Sc2Sb2S3Te3 (Cm, monoclinic) | LDA | hole eff. mass (directional harmonic avg.) 0.384 m_e